DFT-r2SCAN gives AlTi₄N₂ (Cmcm, no. 63) an EFG tensor eigenvalue Vzz for Al of 1.48 ×10²¹ V/m², a quadrupole asymmetry parameter for aluminum of 0.00, a magnitude of CQ(Al) of 5.25 MHz, a highest-frequency Al NQR line of 1.58 MHz, an EFG tensor eigenvalue Vzz for N of -0.77 ×10²¹ V/m² and a quadrupole asymmetry parameter for nitrogen of 0.41.